rev-vdW-DF2 gives CH₃OH adsorbed at Ir(111) with 2.5 nm⁻² of pre-adsorbed Me-amd (1.61 nm² cell, Me-amd: N,N'-dimethylacetamidinate) a r_max(C–H), adsorbate-internal bonds of 1.11 Å, a length of the C–O bond in the adsorbed state of 1.42 Å and a length of the O–H bond in the adsorbed state of 0.99 Å.

DFT (r2SCAN) predicts that an In atom (with a share of the trapped electrons; neighbours O at 2.16, 2.18, 2.21, 2.32 and 2.43 Å; nearest metal In at 2.83 Å; 2.75 Å from the defect) at interstitial H (charge -1; as a hydroxyl; nearest metals In at 2.5 Å, In at 2.6 Å, In at 2.8 Å, In at 2.8 Å and In at 3.0 Å) in amorphous-phase In₂O₃ (remark: not checked against measurements; a learned potential made the glass; it may ionize in a larger cell; metals trap two of the electrons, and in HSE06 such forms are almost never as stable as charge +1; includes a lasting rearrangement of the glass; without the cell's charged background, about 0.2 eV higher per unit of positive charge; with the core hole its sign may differ) has an initial-state In 1s core-level binding energy shift relative to the In average in the defect-free film of 0.40 eV and an initial-state ΔBE(In 1s) vs. the same atom without the defect of 0.24 eV.

RPBE//rev-vdW-DF2 gives the reaction ZrF4(g) + 2 Si2H6(g) → ZrSi2(s) + 2 SiF2(g) + 6 H2(g) (remark: this method missed its lab check, putting depositions too far uphill) a ΔE_elec of reaction of 2.56 eV, a reaction free energy at 200 °C with each gas at 1 bar of -0.33 eV, a reaction free energy at 300 °C with each gas at 1 bar of -0.88 eV and a reaction free energy at 400 °C with each gas at 1 bar of -1.42 eV.

harmonic transition-state theory on rev-vdW-DF2 predicts that the elementary step CH₃CH₂OH* ⟶ CH₂CH₂OH* + H* on a Ru(0001) surface precovered with 4-isopropyltoluene at 0.6 nm⁻² (1.59 nm² cell, cymene: p-cymene) (remark: this method missed its lab check on clean surfaces' barriers) has a log10 of the forward rate constant in s⁻¹ at 200 °C of 6.3, a log10 of the forward rate constant in s⁻¹ at 300 °C of 7.3, a log10 of the forward rate constant in s⁻¹ at 400 °C of 8.0 and a common logarithm of the rate constant of the back reaction in s⁻¹ per site, at 300 °C and unit coverages of 6.2.

PBEsol on HSE06 geometries gives the Al-Si pair (Al_Ge–Si_Ge) in rutile germanium oxide (P4₂/mnm) (charge 0, spin 1/2, about Cs symmetry, nucleus: O with 1 Si at 1.78 Å and 2 Ge at 1.89 to 1.95 Å, 2.54 Å from the atom with the most spin, mean of 2 alike) an isotropic ¹⁷O HFCC of -1.78 MHz, a ¹⁷O anisotropic HFCC A_aniso (A∥ = A_iso + 2A_aniso) of -6.30 MHz, a quadrupolar coupling constant χ of oxygen-17 of 6.65 MHz and a spin density integrated over the atom's Voronoi cell of 0.037 electrons.

DFT (r2SCAN) gives an O atom (bonded to 4 Zn; 3.38 Å from the defect) at an O vacancy holding one H (charge +1; as H on metal; the missing O was bonded to 5 Zn; nearest metals Zn at 2.1 Å, Zn at 2.1 Å, Zn at 2.4 Å, Zn at 2.4 Å and Zn at 2.8 Å) in non-crystalline Ga-Zn oxide of metal composition Ga:Zn = 1:5 (remark: not checked against measurements; a learned potential made the glass; without the cell's charged background, about 0.2 eV higher per unit of positive charge; with the core hole its sign may differ) an initial-state O 1s core-level binding energy shift relative to the O average in the defect-free film of 0.45 eV and an initial-state ΔBE(O 1s) vs. the same atom without the defect of 0.10 eV.

hybrid DFT (HSE06) gives an N atom (bonded to 3 Si at 1.66 to 1.73 Å; 2.3 Å from the defect's centre; 3.9 Å into the amorphous Si3N4 from the interface at the N face (000-1) of Al0.25Ga0.75N) at an N vacancy (charge -1; 4.0 Å into the amorphous Si3N4 from the interface at the N face (000-1) of Al0.25Ga0.75N) in a stack of Si₃N₄ on polar-face Al₀.₂₅Ga₀.₇₅N (remark: one small model of the interface; a bond of the stack has broken) a N IAO charge (ground state) of -1.14 e.

rev-vdW-DF2 gives SiH₃ on the Si-terminated CoSi₂(111) surface with a precoverage of 3.4 EtCp per nm² (1.49 nm² cell) (remark: this method missed its lab check on clean surfaces; the surface itself rearranges; the layer has a lower arrangement that the search missed; the clean surface's cell may differ in width) a ΔΔE_ads vs. clean surface (positive = weaker binding) of 0.24 eV.

hybrid DFT (HSE06) gives Cu on Zn's site in zinc-blende ZnSe (F-43m) (in its lowest form at each charge) (remark: not checked against measurements) a shift of the defect formation energy on -1.5% hydrostatic volume change, q = -1, Fermi level pinned at the valence band maximum of -28 meV, a shift of the defect formation energy on +1.5% hydrostatic volume change, q = -1, Fermi level pinned at the valence band maximum of 25 meV, a formation energy relative to the unstrained crystal at -2% biaxial strain in the (001) plane, most stable orientation, defect charge -1, Fermi energy at the valence band edge of -93 meV, a formation energy relative to the unstrained crystal at +2% biaxial strain in the (001) plane, most stable orientation, defect charge -1, Fermi energy at the valence band edge of -72 meV, a ΔE_form (-1% strain, uniaxial stress ∥ [110], q = -1, EF at VBM, most stable orientation) of -53 meV and a ΔE_form (+1% strain, uniaxial stress ∥ [110], q = -1, EF at VBM, most stable orientation) of -19 meV.

DFT (r2SCAN) predicts that ZrN (Fm-3m) (under a constant hydrostatic tension of 2 GPa, in tension along [100], other stresses relaxed, stress and strain counted from the hydrostatic state) has a transverse strain perpendicular to the loading direction and to [010] at 1% tensile strain of -0.2 %, a transverse strain perpendicular to the loading direction and to [010] at 2.5% tensile strain of -0.4 %, a transverse strain perpendicular to the loading direction and to [010] at 5% tensile strain of -0.8 % and a transverse strain perpendicular to the loading direction and to [010] at 7.5% tensile strain of -1.1 %.

hybrid DFT (HSE06) predicts that an Al-site vacancy (V_Al) in θ-aluminium oxide (on the Al site with 4 O neighbours at a mean 1.77 Å, net spin 2 μB at charge +1 and 3 μB at charge 0) (remark: the spin is unsure; such values missed their lab check) has a reorganization energy in charge state +1, from the optimized geometry of charge state 0 of 1.32 eV.

DD-PBE0 on HSE06 geometries gives substitutional Sc on the Si site (Sc_Si) in 3C-carborundum (F4̄3m) (3C polytype, charge 0, spin 1/2, about C3v symmetry, nucleus: Si with 4 C at 1.88 to 1.89 Å, 3.57 Å from the atom with the most spin, mean of 3 alike) a spin density integrated over the atom's Voronoi cell of 0.000 electrons.

ωB97M-V/SMD//B3LYP-D4 predicts that the aqueous reaction H2O + SiF2(OH)(GeH3) → SiF2(OH)2 + GeH4 (undissociated molecules at 1 mol/L in pure water, no explicit solvent) (remark: checked against only a few measurements) has a ΔrG(25 °C) of -108.0 kJ mol⁻¹ and an electronic energy of reaction of -91.2 kJ mol⁻¹.

rev-vdW-DF2 predicts that the reaction AlH(Cp)* → Al(Cp)* + H* on Al/Cu-terminated η2-CuAl(001) (axes b < c < a) has an aluminum-hydrogen distance in the activated complex (bond being broken) of 2.81 Å, a magnitude of the TS imaginary frequency with the slab atoms held fixed of 47 cm⁻¹, a q_Bader(ads) at the TS of -0.12 e and a zero-point energy contribution to the forward activation barrier of -0.01 eV.

r2SCAN+rVV10 gives an N atom (in C4H13N2OSn; bonded to 2 C and Sn) of the adsorbed product of the step O-Sn(NMe2)3* + H2O → O-Sn(NMe2)2(OH)* + HNMe2 (earlier: Sn(NMe2)4 binds at O-H and loses NMe2 as HNMe2) on hydroxylated wurtzite ZnO(0001), with 5.6 bridging OH per nm² (coverage 0.92 per nm²) (remark: the slab has an unscreened polarization field; the product may have lower forms) a minimum N–C bond length of 1.45 Å, a longest N-C bond distance of 1.46 Å, a N–Sn bond length of 2.03 Å and a Δz above the uppermost heavy atom of the adsorbate-free surface of 3.3 Å.

HISS gives interstitial hydrogen in amorphous indium magnesium oxide (In:Mg = 5:1) (mean over sites) (remark: a learned potential made the glass; not checked against measurements; in r2SCAN it would probably ionise first at some sites) an Ea,min of a single metal-to-metal H hop, q = -1 of 0.73 eV.

r2SCAN molecular dynamics predicts that one impact of a neutral 5 eV F atom on initially bare Si(100), with buckled dimers (p(2×2)), after adding 13.5 F per nm² (incident along the normal, aimed at a point 0.1 Å from the highest Si atom, on a line that passes 1.30 Å from F 0.8 Å above the top and 1.50 Å from F 0.6 Å above the top, slab at 0 K) (remark: one trajectory, not a mean) has a max. F depth relative to the highest host atom (positive below, negative above) of -0.51 Å, a projectile–F d_min over the whole run of 1.80 Å and a projectile–Si d_min over the whole run of 1.31 Å.

rev-vdW-DF2 predicts that the band of the skeletal bend at CH bonded to two C and Hf (mixed with the skeletal bend at C bonded to three C and Hf; Hf-C stretch of C bonded to three C and Hf; the 3rd highest in wavenumber of 3 such; 2 modes per cell) at the reacting site after the step O-H* + Hf(MeCp)2Me(OMe) → O-Hf(MeCp)2Me* + MeOH on α-cristobalite SiO2(101) with 4.9 single silanols per nm² (1.6 nm² cell) (remark: such values missed their lab check in r2SCAN+rVV10; the product may have lower forms) has an intensity-weighted harmonic frequency ΣI_iω_i/ΣI_i of 349 cm⁻¹.

transition-state theory with Eckart tunneling on PW6B95-D3(BJ)//ωB97X-D3(BJ) gives the gas-phase ligand exchange MoHF5 + SiH4 → MoH2F4 + SiH3F (remark: not checked against measurements; a lower saddle may exist) a common logarithm of the high-pressure limiting rate coefficient in cm³ molecule⁻¹ s⁻¹ at 100 °C of -21.1, a common logarithm of the high-pressure limiting rate coefficient in cm³ molecule⁻¹ s⁻¹ at 200 °C of -19.5, a common logarithm of the high-pressure limiting rate coefficient in cm³ molecule⁻¹ s⁻¹ at 300 °C of -18.4 and a common logarithm of the high-pressure limiting rate coefficient in cm³ molecule⁻¹ s⁻¹ at 400 °C of -17.5.

optB88-vdW//rev-vdW-DF2 predicts that the reaction SiH₃CH₃* → SiH₂CH₃* + H* on Ru/Si-terminated CsCl-type RuSi(110) with 6.2 CO per nm² preadsorbed (0.97 nm² cell) (remark: the same calculation in rev-vdW-DF2 missed its lab check on clean surfaces' barriers; it may split as it lands) has an Ea from the adsorbed reactant of 0.66 eV.

DFT (PBEsol) gives Hf₀.₂₅Zr₀.₇₅O₂, tetragonal, S.G. P42/nmc, 3.12% of cation sites occupied by Si (stress-free, one quasi-random Zr24Hf7SiO64 cell) (remark: the same calculation in r2SCAN+rVV10 missed its lab check) an energy difference from the polar Pca2_1 phase, E − E(Pca2_1) of -2.9 meV per formula unit.

DD-r2SCAN predicts that Re on W's site in 2H-WSe2 (P63/mmc) (net spin 0 μB at charge +1 and 1 μB at charge 0) (remark: from an extrapolated curve; such values missed their lab check) has a reorganization energy in charge state 0, from the optimized geometry of charge state +1 of 0.18 eV and a HR factor, q = 0, starting at the q = +1 geometry of 13.

PBEsol ΔSCF on HSE06 geometries gives a Ga atom (bonded to 3 N at 1.98 to 2.00 Å; 0.0 Å from the defect's centre; 0.8 Å into the GaN from the interface at the Ga face (0001) of GaN) at a Ga dangling bond (backed by three N) (charge 0; spin moment 1 μB; 0.8 Å into the GaN from the interface at the Ga face (0001) of GaN) in a stack of Al₂SiO₅ layer on the (0001) surface of GaN (remark: atoms' shifts narrowly missed their lab check; one small model of the interface) a ΔEB^initial(Ga 2p) vs. the same atom without the defect of 0.18 eV and a final-state contribution to the Ga 2p core-level shift relative to the same atom without the defect of -0.15 eV.

RPBE//r2SCAN+rVV10 gives the reaction Sr(NH3)* + 2 F* → Sr vacancy + SrF2(NH3)(g) at a top Sr atom (originally bonded to 7 F) on SrF2(111) (1.29 nm² cell) (remark: not checked against measurements) an energy cost of releasing the etch product from the surface into the gas phase of 4.67 eV.

DD-PBE0 on HSE06 geometries gives the F-W pair (F_O–W_Hf) in hafnium zirconate (Pc) (polar orthorhombic phase, Hf and Zr in alternate (001) planes, charge 0, spin 3/2, on the O site with 2 Hf and 1 Zr at a mean 2.11 Å, about C1 symmetry, nucleus: Zr with 7 O at 2.04 to 2.29 Å, 3.42 Å from the atom with the most spin) a spin density integrated over the atom's Voronoi cell of 0.012 electrons.

r2SCAN on HSE06 geometries gives a substitutional Ag impurity (Ag_C) in diamond (carbon) (charge -1, spin 1, about C3v symmetry, nucleus: C with 4 C at 1.47 to 1.56 Å, 2.64 Å from the atom with the most spin, mean of 3 alike) a spin density integrated over the atom's Voronoi cell of -0.008 electrons.

r2SCAN+rVV10 predicts that a surface Zr atom (bonded to 6 O, and to N of the adsorbate; 1.2 Å below the adsorbate-free surface's top heavy atom) beside the adsorbed product of the step O-Zr(C5H5)(NMe2)2* + O3 → O-Zr(C5H5)(NMe2)(NMeCH2-OOOH)* (earlier: ZrCp(NMe2)3 binds at O-H and loses NMe2 as HNMe2) on hydroxyl-covered monoclinic ZrO₂(1̄11) with a bridging OH density of 4.5 × 10¹⁴ cm⁻² (coverage 0.75 per nm²) (remark: the product may have lower forms) has a minimum Zr–O bond length of 2.08 Å, a longest Zr-O bond distance of 2.23 Å and a r(Zr_surf–N_ads) of 2.47 Å.

r2SCAN molecular dynamics predicts that the recoil ejection of MoCl2 from the surface of clean Mo(110) surface after addition of 7.2 Cl/nm² (kick along the outward normal to the group MoCl2 as a whole with ligands that it shared with its neighbours, which has 10 Mo-Mo and 4 Cl-Mo bonds to the surface and whose Mo lies 1.90 Å below the highest atom, 0.84 nm² cell at 0 K, one trajectory after a recoil of 9.827 eV) has a largest slab-atom displacement at the moment the ejected MoCl₂ comes clear of 0.25 Å.

HISS gives V_Si with 4 H atoms added, near the interface of Si₃N₄ on Si(001) (1.2 Å into the Si from interface 1) (remark: one site in one model; includes a wider rearrangement of the stack; the carrier is trapped on other atoms nearby; not checked against measurements) an energy to remove 4 H atoms to the free-atom limit, Fermi level at the Si midgap of 11.94 eV and a binding energy relative to 4 free H atoms (positive if bound), Fermi level at the CBM of Si of 11.19 eV.

DFT (PBEsol) predicts that substitutional H on the N site (H_N) in beta-trisilicon tetranitride (2c (on the threefold axis) N site, charge -2, H relaxed off the site, like an interstitial beside a vacancy) has a d(H–Si) for the nearest Si atom among the neighbours of H and of its original site of 1.60 Å, a H–Si distance for the 2nd nearest Si atom among the neighbors of H and of its initial site of 1.69 Å, a d(H–N) for the nearest N atom among the neighbours of H and of its original site of 2.17 Å, a H–N distance for the 2nd nearest N atom among the neighbors of H and of its initial site of 2.18 Å, a H–N distance for the 3rd nearest N atom among the neighbors of H and of its initial site of 2.33 Å and a H–Si distance for the 3rd nearest Si atom among the neighbors of H and of its initial site of 2.49 Å.

DFT (r2SCAN) predicts that an O atom (bonded to 3 Ga; 3.80 Å from the defect) at interstitial H (charge -1; as a hydroxyl; nearest metals Ga at 2.4 Å, Ga at 2.6 Å, Ga at 2.9 Å, Zn at 3.0 Å and Ga at 3.1 Å) in amorphous Ga-Zn oxide (Ga:Zn = 2:1) (remark: not checked against measurements; a learned potential made the glass; metals trap two of the electrons; without the cell's charged background, about 0.2 eV higher per unit of positive charge; with the core hole its sign may differ) has an initial-state O 1s core-level binding energy shift relative to the O average in the defect-free film of 0.57 eV and an initial-state ΔBE(O 1s) vs. the same atom without the defect of 0.14 eV.

TASK on r2SCAN geometries predicts that F-43m GaP containing 7.7×10²⁰ cm⁻³ of S_P defects (3.12% of P sites) (periodic array of neutral dopants, at the undoped r2SCAN lattice, no spin-orbit coupling) (remark: the same calculation in HSE06 missed its lab check; the sampled k-points may miss some valleys) has a Fermi level relative to the valence band maximum of 2.602 eV, an electron optical effective mass of 0.411 mₑ and a ħω_p of 1.61 eV.